Simulation summary

Crystal & Space group & Theory & Result \\
\hline
K$_{2}$YGaCl$_{6}$ & R3 & r2SCAN+SOC & VB spin splitting 0.00 meV; energy separation of the spin-split conduction bands 8 meV; conduction-band spin-splitting coefficient α 0.11 eV Å \\
C$_{11}$H$_{14}$Ag$_{2}$I$_{3}$NS$_{2}$ & P-1 & r2SCAN+SOC & VB spin splitting 0.00 meV; valence-band linear Rashba/Dresselhaus spin-splitting coefficient 0.00 eV Å; energy separation of the spin-split conduction bands 0.00 meV; conduction-band spin-splitting coefficient α 0.00 eV Å \\
MgTa$_{2}$N$_{4}$ & Cmcm & r2SCAN+SOC & VB spin splitting 0.00 meV; valence-band linear Rashba/Dresselhaus spin-splitting coefficient 0.00 eV Å; energy separation of the spin-split conduction bands 0.00 meV; conduction-band spin-splitting coefficient α 0.00 eV Å \\
NaRhSeS & R3m & r2SCAN+SOC & VB spin splitting 41 meV; energy separation of the spin-split conduction bands 20 meV \\